Computed values

C at the Σ13 (431)[-111] symmetric tilt grain boundary in fcc Cu, one solute atom per 0.98 nm² / RPBE (remark: the same calculation in r2SCAN missed its lab check) / min E$_{seg}$ vs. interstitial solute in bulk Cu (E$_{seg}$ < 0: segregation favored) -0.60 eV